| crystal | system | functional | remark | result |
|---|---|---|---|---|
| dissociation step *Mo(C₆H₆)₂ → *Mo(C₆H₆) + *C₆H₆ on O/Mo(321) with 10.8 O atoms per nm² already on the surface | 1.67 nm² cell | harmonic transition-state theory on r2SCAN+rVV10//rev-vdW-DF2 | the same calculation in rev-vdW-DF2 missed its lab check on clean surfaces' barriers; includes a transfer of charge that depends on the cell, and is probably overstated; an adsorbed state may be short-lived; it may split as it lands; the barrier may be far too high, as the top wasn't joined to the reactant; no saddle, as the path falls straight to the products; may be too fast, as any rise to the separated fragments isn't counted | log10 of the forward rate constant in s⁻¹ (200 °C) -11.8; log10 of the forward rate constant in s⁻¹ (300 °C) -7.5; log10 of the forward rate constant in s⁻¹ (400 °C) -4.5 |
| the reaction Ir(CH2CHCH2)(CO)3* → Ir(CH2CHCH2)(CO)2* + CO* on Ir(211) precovered with 7.7 O per nm² | 1.82 nm² cell | harmonic transition-state theory on RPBE//rev-vdW-DF2 | an adsorbed state may be short-lived; it may split as it lands; may be too fast, as any rise to the separated fragments isn't counted; the reactant is unbound in this method, so this means little | log10 of the forward rate constant in s⁻¹ (200 °C) 8.1; log10 of the forward rate constant in s⁻¹ (300 °C) 8.9; log10 of the forward rate constant in s⁻¹ (400 °C) 9.5 |
| the reaction O2* → 2 O* on Hf/N-terminated HfN(100) | - | harmonic transition-state theory on r2SCAN+rVV10//rev-vdW-DF2 | the same calculation in rev-vdW-DF2 missed its lab check on barriers; no saddle was found on the path | log10 of the forward rate constant in s⁻¹ (200 °C) 13.0; log10 of the forward rate constant in s⁻¹ (300 °C) 13.1; log10 of the forward rate constant in s⁻¹ (400 °C) 13.1; log10 of the backward rate constant in s⁻¹ (300 °C, per site at unit coverages) -17.2; log10 of the reaction probability per collision from the gas (300 °C) 0.0 |
| CH₃CH(a) → CH₃C(a) + H(a) on the Rh(100) facet | - | harmonic transition-state theory on RPBE//rev-vdW-DF2 | - | log10 of the forward rate constant in s⁻¹ (200 °C) 12.7; log10 of the forward rate constant in s⁻¹ (300 °C) 12.8; log10 of the forward rate constant in s⁻¹ (400 °C) 12.8; log10 of the backward rate constant in s⁻¹ (300 °C, per site at unit coverages) 5.2 |
| decomposition of adsorbed Ru(acac)3 to adsorbed Ru(acac)2 and adsorbed acetylacetonate on the ruthenium (0001) surface precovered with 15.7 zinc atoms per square nanometer | 1.59 nm² cell, acac: acetylacetonate | harmonic transition-state theory on r2SCAN+rVV10//rev-vdW-DF2 | the same calculation in rev-vdW-DF2 missed its lab check on clean surfaces' barriers; DFT didn't follow the whole path; may be too fast, as any rise to the separated fragments isn't counted | log10 of the forward rate constant in s⁻¹ (200 °C) 7.1; log10 of the forward rate constant in s⁻¹ (300 °C) 7.9; log10 of the forward rate constant in s⁻¹ (400 °C) 8.4; log10 of the reaction probability per collision from the gas (300 °C) -5.6 |
| elementary step CH₂CHCH* + * → CH₂CCH* + H* on Ni₂Al₃(10-11) with Al termination | - | harmonic transition-state theory on RPBE//rev-vdW-DF2 | - | log10 of the forward rate constant in s⁻¹ (200 °C) -0.2; log10 of the forward rate constant in s⁻¹ (300 °C) 2.1; log10 of the forward rate constant in s⁻¹ (400 °C) 3.7; log10 of the backward rate constant in s⁻¹ (300 °C, per site at unit coverages) 1.4 |
| elementary reaction Al(CH₃)₂Cl* → Al(CH₃)Cl* + CH₃* on the Al-terminated (001) surface of θ-phase CuAl₂ with iodine preadsorbed at 6.8 atoms/nm² | 1.46 nm² cell | harmonic transition-state theory on optB88-vdW//rev-vdW-DF2 | the same calculation in rev-vdW-DF2 missed its lab check on clean surfaces' barriers; the saddle has no imaginary mode on a rigid slab; the surface itself rearranges; the layer rearranges into a higher form than its reference, and a lower one may exist; may be too fast, as any rise to the separated fragments isn't counted | log10 of the forward rate constant in s⁻¹ (200 °C) -3.8; log10 of the forward rate constant in s⁻¹ (300 °C) -1.3; log10 of the forward rate constant in s⁻¹ (400 °C) 0.5; log10 of the reaction probability per collision from the gas (300 °C, if the layer doesn't block it) -12.5 |
| reaction Al(N(CH3)2)(iPr-amd)* → Al(iPr-amd)* + N(CH3)2* on Al-terminated NiAl(100) | iPr-amd: N,N'-diisopropylacetamidinate | harmonic transition-state theory on r2SCAN+rVV10//rev-vdW-DF2 | the same calculation in rev-vdW-DF2 missed its lab check on barriers | log10 of the forward rate constant in s⁻¹ (200 °C) 1.8; log10 of the forward rate constant in s⁻¹ (300 °C) 3.6; log10 of the forward rate constant in s⁻¹ (400 °C) 4.9; log10 of the backward rate constant in s⁻¹ (300 °C, per site at unit coverages) 0.9 |
| reaction dmap* → CH3N(CH3)CH2C(CH3)O* + H* on Al/Cu-terminated η2-CuAl(001) (axes b < c < a) | dmap: 1-dimethylamino-2-propoxide | harmonic transition-state theory on r2SCAN+rVV10//rev-vdW-DF2 | the same calculation in rev-vdW-DF2 missed its lab check on barriers | log10 of the forward rate constant in s⁻¹ (200 °C) -3.0; log10 of the forward rate constant in s⁻¹ (300 °C) -0.1; log10 of the forward rate constant in s⁻¹ (400 °C) 1.9; log10 of the backward rate constant in s⁻¹ (300 °C, per site at unit coverages) 1.9 |
| reaction SiH₄* → SiH₃* + H* on Ni/Si-terminated NiSi(111) precovered with 1.9 (EtCp) per nm² | 1.54 nm² cell | harmonic transition-state theory on optB88-vdW//rev-vdW-DF2 | the same calculation in rev-vdW-DF2 missed its lab check on clean surfaces' barriers; an adsorbed state may be short-lived; the saddle has no imaginary mode on a rigid slab | log10 of the forward rate constant in s⁻¹ (200 °C) 8.2; log10 of the forward rate constant in s⁻¹ (300 °C) 8.7; log10 of the forward rate constant in s⁻¹ (400 °C) 9.1 |
| the reaction Ti(N(CH3)2)3(Cp)* → Ti(CH3NCH2)(N(CH3)2)2(Cp)* + H* on Si-terminated C54-TiSi2(111) precovered with 13.2 H per nm² | 1.82 nm² cell | harmonic transition-state theory on r2SCAN+rVV10//rev-vdW-DF2 | the same calculation in rev-vdW-DF2 missed its lab check on clean surfaces' barriers; the surface itself rearranges; the layer rearranges into a lower form than its reference; the layer has a lower arrangement that the search missed; counts from the reactant's rearranged layer; the top may be too high, as its layer is in a higher form than the reactant's; the search may have missed a lower arrangement of the layer; may include a further rebuilding of the surface; no saddle, and the path may rise further; may be too fast, as any rise to the separated fragments isn't counted | log10 of the forward rate constant in s⁻¹ (200 °C) 0.4; log10 of the forward rate constant in s⁻¹ (300 °C) 2.3; log10 of the forward rate constant in s⁻¹ (400 °C) 3.7 |
| reaction CoCp(CO)2* → Co(cyclo[CCHCHCHCH])(CO)2* + H* on Co/Si-terminated CoSi(100) precovered with 1.9 (Cp) per nm² | 1.56 nm² cell | harmonic transition-state theory on RPBE//rev-vdW-DF2 | an adsorbed state may be short-lived; may be too fast, as any rise to the separated fragments isn't counted | log10 of the forward rate constant in s⁻¹ (200 °C) 9.6; log10 of the forward rate constant in s⁻¹ (300 °C) 10.2; log10 of the forward rate constant in s⁻¹ (400 °C) 10.7 |